Computed values

Crystal & Symmetry & Functional & Mean In Bader volume [Å^3] & Mean Te Bader volume [Å^3] & Mean O Bader volume [Å^3] \\
\hline
trigonal indium tellurate (In$_2$TeO$_6$) & P321 & DFT-r2SCAN & 11.7 & 8.4 & 13.3 \\